Calculated properties

Task: estimate the GFN1-xTB (tight binding) result for Rh7Au (Fm-3m).
Answer: shear modulus (Hill average) 52.96 GPa, Young's modulus (Hill average) 144.9 GPa, elastic constant C11 262.0 GPa, elastic constant C12 142.8 GPa, elastic constant C44 48.97 GPa and Poisson's ratio (Hill average) 0.368

Q: What does PET-OMat-S (machine-learned potential) give for Ga6InP6Sb (R3m, no. 160)?
A: The shear modulus (Hill average) is 38.73 GPa, the Young's modulus (Hill average) is 96.97 GPa, the elastic constant C11 is 119.5 GPa, the elastic constant C12 is 37.54 GPa, the elastic constant C13 is 33.56 GPa and the elastic constant C33 is 139.0 GPa.

Q: What does PET-MAD-S 1.6 (machine-learned potential) give for TiNb3C3 (R3m)?
A: The shear modulus (Hill average) is 55.91 GPa, the Young's modulus (Hill average) is 153.8 GPa, the elastic constant C11 is 385.4 GPa, the elastic constant C12 is 131.6 GPa, the elastic constant C13 is 109.2 GPa and the elastic constant C33 is 375.6 GPa.

Task: estimate the SevenNet-l3i5 (machine-learned potential) result for Co2C (Pbcn, no. 60) (on the lattice of Co2N).
Answer: shear modulus (Hill average) 44.94 GPa, Young's modulus (Hill average) 127.5 GPa, Poisson's ratio (Hill average) 0.418, longitudinal speed of sound in a polycrystal 6.396 km/s, transverse speed of sound in a polycrystal 2.395 km/s and elastic Debye temperature 386.5 K

Q: What does DFT-PBEsol give for Ba4AsI5 (Immm, no. 71)?
A: The shear modulus (Hill average) is 8.78 GPa, the Young's modulus (Hill average) is 22.48 GPa, the Poisson's ratio (Hill average) is 0.280, the longitudinal speed of sound in a polycrystal is 2.477 km/s and the transverse speed of sound in a polycrystal is 1.370 km/s.

Task: estimate the MACE-MPA-0 (machine-learned potential) result for Ti2PtAl3 (R-3m, no. 166).
Answer: shear modulus (Hill average) 84.86 GPa, Young's modulus (Hill average) 215.0 GPa, elastic constant C11 249.8 GPa, elastic constant C12 90.81 GPa, elastic constant C13 104.1 GPa and elastic constant C33 292.1 GPa

Task: estimate the DFT-r2SCAN result for Zr2VNiGe2 (P-4m2) (remark: doubtful).
Answer: shear modulus (Hill average) 78.56 GPa, Young's modulus (Hill average) 200.0 GPa, elastic constant C11 214.0 GPa, elastic constant C12 118.5 GPa, elastic constant C13 99.12 GPa and elastic constant C33 260.1 GPa

Task: estimate the SevenNet-l3i5+D3(BJ) (machine-learned potential) result for CuAlSSe (Pc, no. 7) (P1 order with 50% unlike pairs).
Answer: shear modulus (Hill average) 27.29 GPa, Young's modulus (Hill average) 73.25 GPa, highest zone-centre vibration of the computed cell 429.1 cm⁻¹, energy relative to the I212121 order -2.662 meV/atom, Poisson's ratio (Hill average) 0.342 and longitudinal speed of sound in a polycrystal 5.159 km/s

Task: estimate the DFT-PBEsol result for Ba2SrHgO4 (P2/m, no. 10).
Answer: shear modulus (Hill average) 29.82 GPa, Young's modulus (Hill average) 76.88 GPa, Poisson's ratio (Hill average) 0.289, longitudinal speed of sound in a polycrystal 3.809 km/s and transverse speed of sound in a polycrystal 2.075 km/s

Q: What does DFT-HSE06 give for FeNi7B4 (Cmm2, no. 35) (remark: doubtful)?
A: The shear modulus (Hill average) is 106.4 GPa, the Young's modulus (Hill average) is 277.5 GPa, the Poisson's ratio (Hill average) is 0.304, the longitudinal speed of sound in a polycrystal is 6.855 km/s, the transverse speed of sound in a polycrystal is 3.637 km/s and the elastic Debye temperature is 586.7 K.

Task: estimate the MACE-MPA-0 (machine-learned potential) result for Ti4InO3 (P63/mmc, no. 194).
Answer: shear modulus (Hill average) 57.75 GPa, Young's modulus (Hill average) 153.6 GPa, elastic constant C11 191.9 GPa, elastic constant C12 102.3 GPa, elastic constant C13 128.9 GPa and elastic constant C33 301.5 GPa

Q: What does EAM (force field) give for CuAg3Al3 (R3m, no. 160)?
A: The shear modulus (Hill average) is 33.37 GPa, the Young's modulus (Hill average) is 90.64 GPa, the elastic constant C11 is 164.8 GPa, the elastic constant C12 is 87.36 GPa, the elastic constant C13 is 75.63 GPa and the elastic constant C33 is 152.9 GPa.

Q: What does PET-MAD-S 1.6 (machine-learned potential) give for Ba2Au4CuGe3 (P-4m2, no. 115)?
A: The shear modulus (Hill average) is 28.00 GPa, the Young's modulus (Hill average) is 74.26 GPa, the elastic constant C11 is 115.8 GPa, the elastic constant C12 is 34.90 GPa, the elastic constant C13 is 59.44 GPa and the elastic constant C33 is 101.4 GPa.

Task: estimate the PET-OMat-S (machine-learned potential) result for Ta2HfSiC4 (P3m1, no. 156).
Answer: shear modulus (Hill average) 60.58 GPa, Young's modulus (Hill average) 163.6 GPa, elastic constant C11 277.3 GPa, elastic constant C12 126.2 GPa, elastic constant C13 149.4 GPa and elastic constant C33 235.6 GPa

Q: What does PET-OMat-S (machine-learned potential) give for Gd3Al5O12 (Ia-3d, no. 230)?
A: The shear modulus (Hill average) is 95.57 GPa, the Young's modulus (Hill average) is 240.5 GPa, the elastic constant C11 is 292.0 GPa, the elastic constant C12 is 102.6 GPa, the elastic constant C44 is 96.16 GPa and the Poisson's ratio (Hill average) is 0.258.

Task: estimate the DFT-PBEsol result for BiInSe2 (R-3m, no. 166).
Answer: shear modulus (Hill average) 22.52 GPa, Young's modulus (Hill average) 57.42 GPa, elastic constant C11 77.65 GPa, elastic constant C12 24.08 GPa, elastic constant C13 33.56 GPa and elastic constant C33 49.61 GPa